DFT results

In-Ga-Zn oxide (amorphous, 1:2:1 metal atomic ratio), Ga atom (bonded to 4 O at 1.85 to 1.91 Å), defect-free, quenched sample 3 | LAK on r2SCAN geometries (remark: such values missed their lab check; a learned potential made the glass) | quadrupole interaction constant C_Q of the ⁷¹Ga nucleus 18.9 MHz
first intermediate in the aqueous cleavage of the Si-Si bond of SiF2-Si on an edge of a ten-atom cage cut from silicon and capped with H, as on a (100) face (a cluster model of silicon) by HF2⁻, 3 further explicit waters, etchant at 1 mol/L, associative path; at this point: adduct | ωB97M-V/SMD//B3LYP-D4 | Wiberg bond index of the Si–Si bond to the leaving group 0.90 | IAO partial charge of the central Si 1.24 e | IAO charge on the leaving Si -0.04 e
an O vacancy near the interface of amorphous Hf0.5Zr0.5O2 on amorphous SiO2, 5.6 Å into the amorphous Hf0.5Zr0.5O2 from interface 1, at a site bonded to 3 Zr | HSE06 (remark: one site in one model; not converged with the cell's size; a lower structure may be missing; this method missed its lab check) | (+2/+1) charge transition level above the VBM of amorphous Hf0.5Zr0.5O2 4.12 eV | depth of the (+2/+1) defect level below the conduction band edge of amorphous Hf0.5Zr0.5O2 1.19 eV | (+2/+1) charge transition level above the VBM of amorphous SiO2 4.80 eV | depth of the (+2/+1) defect level below the conduction band edge of amorphous SiO2 2.67 eV
clean GaAs(111)B-2×2, reaction In(CH3)3(g) → In(CH3)2* + CH3* (dissociative adsorption) at two atoms of one trimer (bare As and bare As), 1.66 nm² cell | transition-state theory on HSE06-D3(BJ)//r2SCAN+rVV10 (remark: r2SCAN+rVV10 missed its lab check on barriers) | base-10 logarithm of the per-site rate (s⁻¹, per free site) of barrier crossing from the gas at 1 Torr and 400 °C -3.9 | base-10 logarithm of the per-site rate (s⁻¹, per free site) of barrier crossing from the gas at 1 Torr and 550 °C -3.1 | base-10 logarithm of the per-site rate (s⁻¹, per free site) of barrier crossing from the gas at 1 Torr and 700 °C -2.4 | log10(k/s⁻¹) from the adsorbed state at 400 °C 2.8 | log10(k/s⁻¹) from the adsorbed state at 550 °C 4.5 | log10(k/s⁻¹) from the adsorbed state at 700 °C 5.7
Ir self-adatom on fcc Ir(100), ideal cut | PBEsol (remark: not checked against measurements) | formation energy relative to the bulk 0.97 eV
thermal ALD of TiSi2 on Si-terminated C54-TiSi2(111) from Ti(CH3CH(CH3)O)4, then Si2Cl6, then H2, doses: 10 Pa for 2 s then 100 Pa for 10 s then 100 Pa for 10 s, with 5 s purges | a mean-field microkinetic model on rev-vdW-DF2 (worse than guessing on published processes) (remark: this model missed its lab check; the model has no sink for the precursor's carbon, so any that stays limits growth; saturation is unsure, as dense layers rebuild the surface; no growth of TiSi2, with solid TiC favoured; that may be false, as this functional puts deposition too far uphill) | net Si deposition per ALD cycle at 100 °C 0.00 atoms/nm² | net Ti deposition per ALD cycle at 100 °C 0.00 atoms/nm²
slab model of the antipolar orthorhombic Pbca HfO2 (100) surface (free-standing, 6 cation layers), indexed on a 10.0 × 5.2 × 5.0 Å cell, with 1 H2O taken up on each face per 26 Å² cell | r2SCAN+rVV10 (remark: the same calculation in HSE06 missed its lab check; sensitive to the arrangement of H; the k-mesh can miss a band edge) | ionisation energy from the bulk band edge (mean of both faces) 7.08 eV
4H-SiC, Au_i, in its lowest form at each charge | r2SCAN (remark: not checked against measurements) | relaxation volume for q = +1, EF at the VBM 18.2 Å³ | charge-state +1 relaxation volume, Fermi level pinned to the conduction band edge 18.6 Å³ | slope of defect formation energy vs. (001) biaxial tensile strain, charge state +1, Fermi level at VBM -497 meV/% | dE_f/dε for uniaxial stress ∥ [100] (ε > 0 in tension, q = +1, EF = E_VBM, min. over orientations) -203 meV/% | maximum strain derivative of the defect formation energy over orientations, uniaxial tension along [100], charge state +1, Fermi level at the VBM -197 meV/%
Ti:Hf0.5Zr0.5O2 in the antipolar Pbca phase, 9.38 cation% Ti, stress-free, one quasi-random Zr15Hf14Ti3O64 cell | r2SCAN (remark: not checked against measurements) | short lattice constant of the pseudocubic cell 4.996 angstrom | length of the middle pseudocubic axis 5.059 angstrom | longest cell edge in the pseudocubic setting 5.224 angstrom
cation-deficient wurtzite AlN with 6.25% of cation sites vacant to compensate Zr on 18.8% of cation sites, stress-free, one quasi-random Al36Zr9N48 cell, uniform polarization reversal through the layered hexagonal structure | r2SCAN (remark: the same calculation in r2SCAN+rVV10 missed its lab check; real films switch at far lower fields) | intrinsic coercive field for forward switching, from the steepest slope of the energy path 18.6 MV/cm | theoretical intrinsic coercivity from the steepest slope of the polarization-reversal path, backward 17.7 MV/cm
RuAl (CsCl prototype), Σ5 (310)[001] symmetric tilt GB, Si on Ru site, most stable site, one solute atom per 0.84 nm² | r2SCAN | minimum Si-Ru distance from the solute 2.30 angstrom | minimum Si-Al distance from the solute 2.45 angstrom | Bader charge on the Si solute atom 0.19 e | V_Voronoi of the Si solute 14.6 Å³
an isolated pair of neutral Fe and Lu atoms, lowest electronic state found, head-on collision, by centre-of-mass energy | scalar-relativistic r2SCAN (remark: not checked against measurements) | minimum interatomic separation R_min in a collision at 1 eV 1.673 angstrom | minimum interatomic separation R_min in a collision at 3 eV 1.588 angstrom | minimum interatomic separation R_min in a collision at 10 eV 1.424 angstrom | minimum interatomic separation R_min in a collision at 30 eV 1.246 angstrom | minimum interatomic separation R_min in a collision at 100 eV 1.028 angstrom | minimum interatomic separation R_min in a collision at 300 eV 0.830 angstrom
NH2/NH-terminated β-Si3N4(0001) with 6.0 NH2 nm⁻² and 6.0 NH nm⁻², Cl atom (in Cl4W; bonded to W; one of 4 alike) of the adsorbed product of the step N-H* + WCl5 → N-WCl4* + HCl, coverage 0.67 per nm² | r2SCAN on r2SCAN+rVV10 geometries (remark: the product may have lower forms) | Q_Bader of Cl (ground state) -0.60 e | net Bader charge of the core-ionized chlorine atom, core-hole charge included 0.06 e | adsorbate Bader electron gain in the core-hole state (overstates charge transfer) 0.21 | initial-state ΔBE(Cl 2p3/2) range across like atoms (max − min) 0.11 eV
Ca + Mo system (two neutral atoms in free space), lowest electronic state found, classical scattering by the repulsive part of the potential, by centre-of-mass energy | scalar-relativistic LDA (remark: not checked against measurements) | momentum-transfer cross section at 100 eV 3.91 Å² | momentum-transfer cross section at 300 eV 2.42 Å² | momentum-transfer cross section at 1000 eV 1.30 Å² | momentum-transfer cross section at 3000 eV 0.635 Å²
surface reaction TiBr4* + AlI2* → AlBrI2* + TiBr3* on the Al-terminated γ-TiAl(110) surface | RPBE//rev-vdW-DF2 (remark: may include the slab's own magnetism; further bonds break past the saddle) | Ea relative to separately adsorbed reactants 0.42 eV
OH adsorbate on an unpassivated Si0.5Ge0.5(100) substrate, p(2×2) buckled-dimer reconstruction, coverage 0.82 per nm², intact | RPBE-D3//r2SCAN+rVV10 (remark: the same calculation in r2SCAN+rVV10 missed its lab check; one random arrangement of the alloy) | adsorption energy (negative if bound) -3.95 eV